DFT results

Formula & Functional & Remark & Terrace hopping barrier, upper terrace [eV] & Diffusion barrier for hopping along the lower step edge [eV] & Step-descent barrier by hopping, from the upper step edge [eV] & Excess energy of the hop-down transition state over the terrace-hop transition state [eV] \\
\hline
adsorbed Zn monomer at a type-B step (triangular microfacet) on Ir(111) & PBEsol & the same calculation in r2SCAN+rVV10 missed its lab check on barriers & 0.151 & 0.315 & 0.226 & 0.000 \\